## In2 S1 Se2 [Cm, #8]
PET-OMAD-S (machine-learned potential) results
lowest optical-branch frequency at the BZ center (negative for an imaginary mode): 28.13 cm^-1

## Al1 Cu1 Ni2 [I4/mmm, #139], -0.5% (001) biaxial strain
PET-OMat-S (machine-learned potential) results
lowest optical-branch frequency at the BZ center (negative for an imaginary mode): 191.8 cm^-1